We ran r2SCAN on the (111) facet of Cu2MnAl Heusler alloy (#225) (Mn termination above Cu and, on the other side, Cu termination above Al) and found that its mean surface energy is 1.83 J/m² and its mean tensile surface stress averaged over directions is 1.3 N/m.